Computed values

Formula, System, Theory, Remark, Transition level above valence band of monoclinic HfO2 (+2/+1) [eV], Transition level above valence band of monoclinic HfO2 (+1/0) [eV]
O interstitial near the m-HfO2(001)/a-SiO2 interface, "0.3 Å into the monoclinic HfO2 from interface 2, bonded to 2 Si at charge +2, bonded to 2 Si at charge -2", DFT-r2SCAN, one site in one model; the defect moves or rebonds away from this site; its depth differs with its charge; the same calculation in HSE06 missed its lab check, 0.24, 0.70